[r²SCAN+rVV10 shifted to the HSE06 gap] Cs2Cu2AuI6 (C2/m): refractive index at long wavelengths = 3.37, electronic permittivity = 11.4, refractive index at 589 nm = 1.69, birefringence at long wavelengths = 2.722, birefringence at 589 nm = 1.151, onset of direct absorption at 1 per μm = 0.77 eV
[r²SCAN+U shifted to the HSE06 gap] CsLaCoO4 (cesium lanthanum cobalt oxide) (P2_1/m, #11): refractive index at long wavelengths = 1.90, electronic permittivity = 3.62, refractive index at 589 nm = 1.98, birefringence at long wavelengths = 0.129, birefringence at 589 nm = 0.156, Abbe number = 14